DFT results

Within r2SCAN meta-GGA, AuInLaZn (F-43m) is found to have a wavelength (dip in reflectance) of 420 nm and a reflectance (dip in reflectance) of 41 %.
YTiGe (P4/nmm) was studied in r2SCAN meta-GGA, where its wavelength (dip in reflectance) equals 720 nm and its reflectance (dip in reflectance) equals 41 %.
La2PdSb2 (P63mc) was studied in r²SCAN+rVV10, where its wavelength (dip in reflectance) equals 460 nm and its reflectance (dip in reflectance) equals 36 %.
Within r2SCAN meta-GGA, IrNiScSi3 (I4/mmm) is found to have a wavelength (dip in reflectance) of 600 nm and a reflectance (dip in reflectance) of 45 %.